Formula	Space group	System	Method	Remark	Result
La2CoNiCu2Si4	P4mm	-	PBEsol	doubtful	average DOS within approximately ±0.2 eV of the Fermi level 0.539 states/eV per atom
Ba2AuAg3Ge4	P-4m2	-	MS0	-	average DOS within approximately ±0.2 eV of the Fermi level 0.469 states/eV per atom
Ti4SnSiN2	P-6m2	-	HSE06	-	average DOS within approximately ±0.2 eV of the Fermi level 0.413 states/eV per atom; G_Hill 90.99 GPa; VRH Young's modulus 234.3 GPa; elastic stiffness coefficient c11 267.1 GPa; elastic stiffness coefficient c12 128.6 GPa; elastic stiffness coefficient c13 135.6 GPa
SnTe3	P4/nmm	started as P21/m	LDA (VWN)	-	average DOS within approximately ±0.2 eV of the Fermi level 0.457 states/eV per atom
SiC	P-4m2	-1% biaxial strain in the (001) plane	GFN1-xTB (tight binding)	-	average DOS within approximately ±0.2 eV of the Fermi level 0.336 states/eV per atom; energy difference ΔE with respect to the unstrained lattice 1.003 meV atom⁻¹; average in-plane normal stress (+ tensile, − compressive) -1.732 GPa
VCu3	P6_3/mmc	in the VPd3 lattice	LDA	-	average DOS within approximately ±0.2 eV of the Fermi level 1.089 states/eV per atom; spin polarisation near the Fermi level 31.69 %; highest spin moment of any atom 1.697 Bohr magnetons
TaAg	P4/mmm	-	PBEsol	-	average DOS within approximately ±0.2 eV of the Fermi level 0.891 states/eV per atom; mean magnitude of the group velocity on the Fermi surface 5.380 10⁵ m/s
Sc3S	Cmcm	+3% axial strain in the [010] direction	revTPSS	-	average DOS within approximately ±0.2 eV of the Fermi level 0.936 states/eV per atom
Ru2Hf2C3	C2/m	+1.5% uniaxial strain along [001]	PBEsol	-	average DOS within approximately ±0.2 eV of the Fermi level 0.521 states/eV per atom; energy difference ΔE with respect to the unstrained lattice 2.379 meV atom⁻¹; uniaxial stress (+ tensile, − compressive) 4.268 GPa
GeSc2Se2Te2	R-3m	-	r2SCAN	-	average DOS within approximately ±0.2 eV of the Fermi level 0.702 states/eV per atom
Ta3W3Mo2	Immm	-	HSE06	-	average DOS within approximately ±0.2 eV of the Fermi level 0.428 states/eV per atom
ZnRhCo2C	P4/mmm	-	LDA	-	average DOS within approximately ±0.2 eV of the Fermi level 0.837 states/eV per atom; spin polarisation near the Fermi level -44.53 %; highest spin moment of any atom 0.428 Bohr magnetons
PtSe	R-3m	-	optB88-vdW	-	average DOS within approximately ±0.2 eV of the Fermi level 0.607 states/eV per atom; mean magnitude of the group velocity on the Fermi surface 5.791 10⁵ m/s
SrAg6As2	P4/mmm	pressure: 6 GPa	TPSS	-	average DOS within approximately ±0.2 eV of the Fermi level 0.343 states/eV per atom
A15 V3Ir	-	-	LDA	-	average DOS within approximately ±0.2 eV of the Fermi level 0.702 states/eV per atom
C15 NbCo2	-	-	LDA	-	average DOS within approximately ±0.2 eV of the Fermi level 1.589 states/eV per atom